Simulation summary

crystal	case	theory	remark	log10 of the molecular desorption rate constant in s⁻¹ at 150 °C	log10 of the molecular desorption rate constant in s⁻¹ at 250 °C	log10 of the molecular desorption rate constant in s⁻¹ at 350 °C
methylated a-SiO2 (SiOCH model) with 2.8 Si-CH3 and 1.4 OH per nm²	(1-ethyl-1,4-cyclohexadiene)(ethylbenzene)ruthenium adsorbed on a full inhibitor layer of bis(dimethylamino)dimethylsilane (bound by SiMe2(NMe2)2 + H* → SiC4H12N* + C2H7N; 0.7 per nm²), 1.45 nm² cell	transition-state theory on optB88-vdW//r2SCAN+rVV10	not checked against measurements; one patch of a glass that a learned potential made; the slab may have a lower form; with estimated vibrations	8.8	10.8	12.1